When MgZnSe2 in R3m is calculated with PBEsol, the static dielectric constant κ is 8.8.